Computed values

Q: What does r2SCAN give for a Zn atom (neighbours O at 1.94, 1.97, 1.97 and 2.34 Å; nearest metal Ga at 2.98 Å; 3.84 Å from the defect) at an O vacancy (charge +1; the missing O was bonded to 2 Ga and 1 Zn; nearest metals Ga at 1.7 Å, Zn at 2.3 Å, Ga at 3.1 Å, Ga at 3.3 Å and Ga at 3.4 Å) in a-Ga-Zn-O (cation ratio Ga:Zn = 2:1) (remark: not checked against measurements; a learned potential made the glass; it may ionize in a larger cell; the isotropic part lacks core polarization; this form is never the stable one in HSE06)?
A: The isotropic ⁶⁷Zn hyperfine coupling is 23.2 MHz, the principal ⁶⁷Zn hyperfine value (smallest in size) is 22.3 MHz, the principal ⁶⁷Zn hyperfine value (middle in size) is 23.0 MHz and the principal ⁶⁷Zn hyperfine value (largest in size) is 24.3 MHz.